Task: estimate the r2SCAN+D3(BJ) result for ScSbSeTe2 [R-3m].
Answer: calculated E_gap 0.00 eV

Q: What does hybrid DFT (HSE06) give for Ti4CN3 [Cmmm] (under uniaxial strain of +1.6% in the [010] direction)?
A: The average DOS within approximately ±0.2 eV of the Fermi level is 0.243 states/eV per atom.

Q: What does DFT-PBEsol give for PtCuAl2 [Imm2]?
A: The average DOS within approximately ±0.2 eV of the Fermi level is 0.354 states/eV per atom and the average Fermi velocity is 7.400 10⁵ m/s.

Task: estimate the PET-OMat-S (machine-learned potential) result for Fe7Co2 [P-3m1].
Answer: volume per atom 11.5 Å^3/atom

Q: What does MS0 give for KNa2AgO2 [I4/mmm] (remark: doubtful)?
A: The m_e* is 0.92 mₑ.

Q: What does DFT-PBEsol give for Ti2NbWC3 [Cm] (under biaxial strain of -1.2% in the (001) plane)?
A: The volume per atom is 11.2 Å^3/atom.

Q: What does DFT-PBEsol give for Cu2Ge [Fm-3m]?
A: The elastic stiffness coefficient c44 is 29.24 GPa, the Poisson's ratio from the Hill-averaged bulk and shear moduli is 0.416, the polycrystalline longitudinal sound velocity is 4.350 km/s, the transverse acoustic velocity v_T in polycrystalline form is 1.645 km/s and the Θ_D (elastic) is 227.2 K.

Task: estimate the hybrid DFT (HSE06) result for La3CuPbS7 [P63].
Answer: volume per atom 23.9 Å^3/atom

Task: estimate the DFT (LDA) result for Cr2CN [Ama2].
Answer: calculated E_gap 0.00 eV

Task: estimate the DFT-PBEsol result for CdTiSi2O7 [C2].
Answer: volume per atom 11.5 Å^3/atom

Q: What does hybrid DFT (HSE06) give for B6PBi3Sb2 [P3m1] (under uniaxial strain of +0.8% in the [1-100] direction)?
A: The volume per atom is 18.0 Å^3/atom.

Q: What does SevenNet-l3i5 (machine-learned potential) give for BaIrSiO6 [P312]?
A: The Voigt–Reuss–Hill shear modulus is 41.80 GPa, the Young's modulus (Voigt–Reuss–Hill average) is 110.4 GPa, the elastic stiffness coefficient c11 is 206.1 GPa, the elastic stiffness coefficient c12 is 108.2 GPa, the elastic stiffness coefficient c13 is 53.89 GPa and the elastic stiffness coefficient c33 is 126.7 GPa.

Q: What does DFT (LDA) give for Ti2Rh4Ni2B [I4/mmm] (under uniaxial strain of +2% in the [110] direction)?
A: The calculated E_gap is 0.00 eV.

Task: estimate the DFT-PBEsol result for FeGaO4 [I41md] (-0.8% biaxial strain in the (001) plane).
Answer: magnetic moment 0.00 μB per atom

Task: estimate the SevenNet-0 (machine-learned potential) result for AgCuHgSnTe4 [I-4].
Answer: lowest zone-centre optic mode frequency (negative when imaginary) 32.04 1/cm

Task: estimate the HISS result for NpPd2Si2 [I4/mmm].
Answer: magnetic moment 0.00 μB per atom